Formula & Symmetry & Case & Theory & Remark & Result \\
\hline
GaP0.375As0.625 & P63mc & random alloy & r²SCAN & - & mean nearest-neighbor Ga–P bond distance 2.38 Å; mean nearest-neighbor Ga–As bond distance 2.44 Å \\
Y$_{3}$ZrN$_{4}$ & Cmmm & (0 1 0)-oriented surface, terminated by YZrN$_{2}$ over N and, on the other side, terminated by N over 2 Y & r²SCAN & - & mean surface excess energy per unit area 1.25 J m-2; half the trace of the mean surface stress tensor (tensile positive) 2.5 N/m \\
Nb$_{2}$O$_{3}$ & R-3 & (10-11)-oriented surface, terminated by O over O and 2 Nb, from the bulk band edges & r²SCAN & - & CBM depth below vacuum 3.68 eV \\
MgSn$_{2}$O$_{3}$ & Pnma & $\mathrm{F_{O}}$, site 4c at 0.04 0.25 0.27, in the growth that favours it most & r²SCAN with HSE06 band edges & further charges may be stable & formation energy (charge +1, Fermi level at VBM) 0.06 eV; formation energy (charge -3, Fermi level at VBM) 6.22 eV \\
CaTi$_{2}$O$_{5}$ & Pbam & $\mathrm{N_{O}}$, site 4h at 0.16 0.07 0.5, in the growth that favours it most & r²SCAN with HSE06 band edges & further charges may be stable & defect formation energy E^f for a mid-gap Fermi level 2.03 eV \\
Ca$_{3}$GeO & Pnma & (1 2 1)-oriented surface, terminated by 4 Ca over Ca, from the bulk band edges & HSE & The ionisation energy lies outside the usual range, so it may be wrong & ionisation energy 1.77 eV \\
C15 HfNi$_{2}$ & Fd-3m & - & r²SCAN & - & Ni–Ni nearest-neighbor distance 2.43 Å; d$_{NN}$(Hf–Ni) 2.85 Å \\
Ca$_{2}$HfZrO$_{6}$ & P2$_{1}$/c & $\mathrm{Al_{Zr}}$ & r²SCAN with HSE06 band edges & - & acceptor ionization energy (0/1-) 1.25 eV; (0/1-) level's depth below the conduction band minimum 4.61 eV \\